orthorhombic PtPd2Cu (Cmcm) was studied in r²SCAN, where its heat of formation equals -0.1 eV/atom.

AlB2-type yttrium diboride was studied in AM05, where its density of electronic states g(E) within roughly 0.4 eV on either side of the Fermi level equals 0.341 states/eV per atom.

K8Au4P2BiSb (Imm2) was studied in HSE, where its K4Au2PBi–K4Au2PSb mixing energy (Amm2 endmembers as reference) equals 0.142 meV/atom.

monoclinic VPt2Se4Te2 (C2/m) was studied in vdW-DF2, where its density of electronic states g(E) within roughly 0.4 eV on either side of the Fermi level equals 0.509 states/eV per atom, its near-EF spin polarization equals 48.86 % and its largest local magnetic moment (spin contribution) equals 1.547 μB.